{"compound": "Co3OsSb12", "space_group": "R-3", "system": "temperature: 1200", "method": "PET-MAD", "mean linear thermal expansion from 300 K to 1200 K in dynamics under a universal potential [10⁻⁶/K]": 9.6, "largest less least expansion among the cell's axes, from 300 K to 1200 K, in dynamics under a universal potential [10⁻⁶/K]": 1.3}
{"compound": "CrB-type niobium monoboride", "space_group": "Cmcm", "system": "temperature: 1200", "method": "PET-MAD", "mean linear thermal expansion from 300 K to 1200 K in dynamics under a universal potential [10⁻⁶/K]": 7.4, "largest less least expansion among the cell's axes, from 300 K to 1200 K, in dynamics under a universal potential [10⁻⁶/K]": 3.2}